Sc5Ru4Ga in P4/mmm, neutral Sc vacancy (site 2 of 3), 40-atom cell, from the pure elements; r2SCAN; E$_{form}$ 5.21 eV
Au$_5$CuBi in P4/mmm, Ag-for-Cu substitution, sublattice concentration 1/4; HSE06; density of states within about 0.4 eV of the Fermi energy 0.295 states/eV per atom
Sc$_4$FeGa in C2/c; HSE06; density of states within about 0.4 eV of the Fermi energy 0.662 states/eV per atom
Ca2SnTe3 in Immm, (010) surface, 9.5 Å film; r2SCAN; ionization energy 4.61 eV